{"compound": "ZrSc2Pt3Pd3In3", "space_group": "Imm2, orthorhombic", "method": "DFT-HSE06", "remark": "doubtful: the cell and its end members may not have kept one structure", "formation energy referenced to the F-43m phases of ScPtPdIn and ZrPtPdIn [meV per atom]": 0.389}